Calculated properties

According to r²SCAN+D4, orthorhombic C3SeCl (Pma2) has an inter-chain binding energy per unit length of 114 meV/Å.
According to r²SCAN+rVV10, paraelectric SbSI has an inter-chain binding energy per unit length of 276 meV/Å.